When a neutral Ge vacancy defect (v_Ge) (site 3 of 3) in ordered Si0.25Ge0.75 (P-6m2) (Si-rich case, periodic cell with 32 atoms) is calculated with SevenNet-l3i5 (machine-learned potential), the E_form is 1.38 eV.
We ran optB86b-vdW on a neutral S vacancy defect (v_S) (site 3 of 4) in ordered Si0.25Ge0.75S2 (C2) (24-atom host supercell, chemical potentials taken from the elemental phases) (remark: doubtful: it includes the strain energy of another functional's geometry) and found that its E_form is 1.94 eV.
We ran SevenNet-0 (machine-learned potential) on a neutral Al vacancy defect (v_Al) in Cu3Al (Pmmn) (Al-rich case, periodic cell with 32 atoms) and found that its E_form is 1.89 eV.
When a neutral Cs vacancy defect (v_Cs) in Laves phase CsBi2 (Cs-rich case, periodic cell with 24 atoms) is calculated with WC (remark: doubtful: it includes the strain energy of another functional's geometry), the E_form is 2.57 eV.
We ran GGA-PBEsol on a neutral Si vacancy defect (v_Si) in TiSi2O6 (C222) (36-atom host supercell, chemical potentials taken from the elemental phases) (remark: doubtful) and found that its E_form is 13.23 eV.
We ran PET-OMat-S (machine-learned potential) on a neutral Si-on-Co antisite in CoNiSi4 (C2/m) (36-atom cell, from the pure elements) and found that its E_form is 3.33 eV.
When a neutral O vacancy defect (v_O) in cassiterite (stannic oxide) (Sn-rich case, periodic cell with 24 atoms) is calculated with GGA-PBEsol, the E_form is 1.48 eV.
We ran GGA-PBE on a neutral Al vacancy defect (v_Al) (site 3 of 8) in ordered AlP0.375As0.625 (R3m) (48-atom host supercell, chemical potentials taken from the elemental phases) (remark: doubtful: it includes the strain energy of another functional's geometry) and found that its E_form is 4.90 eV.
We ran SevenNet-0 (machine-learned potential) on a neutral C vacancy defect (v_C) in KMo2AgC2 (P-6m2) (24-atom host supercell, chemical potentials taken from the elemental phases) and found that its E_form is 0.95 eV.
When a neutral As antisite on the Sb site (As_Sb) (site 3 of 3) in ordered AlAs0.5Sb0.5 (P3m1) (48-atom host supercell, chemical potentials taken from the elemental phases) is calculated with r²SCAN, the E_form is -0.77 eV.
When the neutral Li interstitial (Li_i) in zinc blende ZnSe (F-43m) (Se-rich case, periodic cell with 32 atoms) is calculated with GGA-PBEsol, the E_form is 0.63 eV.
When a neutral Na vacancy defect (v_Na) in ordered Na0.5Li0.5Ta0.5Nb0.5O3 (R3) (40-atom host supercell, chemical potentials taken from the elemental phases) is calculated with DFT-LDA (remark: doubtful: it includes the strain energy of another functional's geometry), the E_form is 4.96 eV.
When the neutral H interstitial (H_i) in α-tungsten (32-atom host supercell, chemical potentials taken from the elemental phases) is calculated with r2SCAN+SOC (remark: doubtful: it includes the strain energy of another functional's geometry), the E_form is 1.00 eV.
When a neutral Ru vacancy in Ba3CaRu2O9 (P-3m1) (30-atom cell, from the pure elements) is calculated with GGA-PBEsol, the E_form is 7.74 eV.
When a neutral O vacancy defect (v_O) (next to 2 Sn) in Ba2ZrSnO6 (P4/mmm) (30-atom host supercell, chemical potentials taken from the elemental phases) is calculated with RPBE (remark: doubtful: it includes the strain energy of another functional's geometry), the E_form is 3.80 eV.
When a neutral Te vacancy defect (v_Te) in ordered WSe1.5Te0.5 (P-3m1) (36-atom host supercell, chemical potentials taken from the elemental phases) is calculated with rev-vdW-DF2, the E_form is 2.01 eV.
We ran MACE-MPA-0 (machine-learned potential) on the neutral Ga self-interstitial (Ga_i) in hexagonal InGaO3 (P63/mmc) (30-atom host supercell, chemical potentials taken from the elemental phases) and found that its E_form is 3.55 eV.
When a neutral Se vacancy defect (v_Se) in CuAu-type copper indium diselenide (32-atom host supercell, chemical potentials taken from the elemental phases) is calculated with r2SCAN+D4, the E_form is 2.33 eV.
We ran PBEsol+D3(BJ) on a neutral Te vacancy defect (v_Te) (site 4 of 5) in ordered Hg0.8Zn0.2Te (Cm) (30-atom host supercell, chemical potentials taken from the elemental phases) (remark: doubtful: it includes the strain energy of another functional's geometry) and found that its E_form is 3.69 eV.
When a neutral Se antisite on the Mo site (Se_Mo) (next to 6 S) in ordered Mo0.5W0.5S1.5Se0.5 (P3m1) (36-atom host supercell, chemical potentials taken from the elemental phases) is calculated with vdW-DF-cx (remark: doubtful: it includes the strain energy of another functional's geometry), the E_form is 6.30 eV.
When a neutral As vacancy (site 1 of 3) in In6PAs3Sb2 (P3m1) (36-atom cell, from the pure elements) is calculated with DFT-LDA (remark: doubtful: it includes the strain energy of another functional's geometry), the E_form is 0.63 eV.
We ran r²SCAN on the neutral H interstitial (H_i) in R8 silicon (R-3) (32-atom host supercell, chemical potentials taken from the elemental phases) (remark: doubtful: it includes the strain energy of another functional's geometry) and found that its E_form is 0.91 eV.
We ran SevenNet-0 (machine-learned potential) on the neutral H interstitial (H_i) in rhombohedral antimony (32-atom host supercell, chemical potentials taken from the elemental phases) and found that its E_form is 0.62 eV.
When a neutral Si vacancy defect (v_Si) (6-fold site) in ordered Ge1.5Si1.5N4 (R-3m) (28-atom host supercell, chemical potentials taken from the elemental phases) is calculated with PBE+D3(BJ) (remark: doubtful: it includes the strain energy of another functional's geometry), the E_form is 9.65 eV.
When the neutral Si self-interstitial (Si_i) in chalcopyrite magnesium silicon arsenide (32-atom host supercell, chemical potentials taken from the elemental phases) is calculated with SevenNet-l3i5 (machine-learned potential), the E_form is 1.86 eV.
When a neutral P vacancy defect (v_P) (site 5 of 5) in ordered In0.4Ga0.4Al0.2P (Cm) (30-atom host supercell, chemical potentials taken from the elemental phases) is calculated with DFT-LDA (remark: doubtful: it includes the strain energy of another functional's geometry), the E_form is 3.27 eV.
When a neutral Ni vacancy defect (v_Ni) (next to 5 Co, 3 Ge, 3 Ni and 2 Si) in ordered CoNiSi0.5Ge0.5 (Pm) (24-atom host supercell, chemical potentials taken from the elemental phases) is calculated with r²SCAN (remark: doubtful: it includes the strain energy of another functional's geometry), the E_form is 1.28 eV.
When a neutral Rb vacancy defect (v_Rb) in RbLaS2 (R-3m) (-2% biaxial (0001) strain, 28-atom supercell, elemental reference states) is calculated with PBE+D4 (remark: doubtful: it includes the strain energy of another functional's geometry), the E_form is 3.57 eV.
When a neutral Si vacancy defect (v_Si) (site 1 of 4) in ordered Hf0.25Ti0.75Si (Pm) (32-atom host supercell, chemical potentials taken from the elemental phases) is calculated with GGA-PBEsol, the E_form is 2.99 eV.
We ran SevenNet-0 (machine-learned potential) on the neutral F interstitial (F_i) in ilmenite-type zinc metagermanate (40-atom host supercell, chemical potentials taken from the elemental phases) and found that its E_form is 1.22 eV.
We ran GGA-PBE on a neutral O vacancy defect (v_O) (site 6 of 6) in BaPbS2O8 (Pmc21) (24-atom host supercell, chemical potentials taken from the elemental phases) and found that its E_form is 2.58 eV.
We ran PBE+D3(BJ) on a neutral S vacancy defect (v_S) (site 3 of 7) in ordered WS1.75Te0.25 (P3m1) (36-atom host supercell, chemical potentials taken from the elemental phases) and found that its E_form is 3.61 eV.